Simulation summary

We ran DD-r²SCAN on a Hg-on-Si substitution (Hg_Si) in 4H-silicon carbide (most stable geometry for each charge state) (remark: not checked against measurements) and found that its (2−/1−) defect level above the top of the valence band is 1.81 eV, its linear pressure coefficient of ε(-1/-2) − E_VBM is 5 meV/GPa and its pressure dependence of the (-1/-2) level depth below EC, d(EC − ET)/dP is -2 meV/GPa.